With HISS, we obtain for (V_S + O) near the interface of monolayer MoS2 with an overlying amorphous Al2O3 film (1.5 Å into the monolayer MoS2 from interface 1) (remark: one site in one model; shallow levels aren't counted) a stable charge across the gap of monolayer MoS2 of 0.00 e.